{"compound": "gas-phase ion-pair formation e⁻ + Mo(EtCp)(CO)2 → Mo(CO)2⁺ + EtCp⁻ + e⁻", "method": "PBE0-D3(BJ)//ωB97X-D3(BJ)", "remark": "not checked against measurements", "thermodynamic threshold energy at 0 K [eV]": 9.78}
{"compound": "e + CF3OCHF2 → F + CF3OCHF+ + 2e (dissociative ionization, gas phase)", "system": "parent molecule: difluoromethyl trifluoromethyl ether", "method": "r²SCAN-D4//ωB97X-D3(BJ)", "thermodynamic threshold energy at 0 K [eV]": 13.05}
{"compound": "gas-phase dissociative electron attachment e⁻ + C3H6 → allyl + H⁻", "system": "parent molecule: propene, allyl: allyl radical", "method": "ωB97M-V//ωB97X-D3(BJ)", "remark": "not checked against measurements", "thermodynamic threshold energy at 0 K [eV]": 2.94}
{"compound": "gas-phase dissociative ionization e⁻ + SiF2(OEt) → SiF2 + OEt⁺ (rearranged) + 2 e⁻", "method": "B2GP-PLYP-D3(BJ)//ωB97X-D3(BJ)", "remark": "not checked against measurements", "thermodynamic threshold energy at 0 K [eV]": 9.21}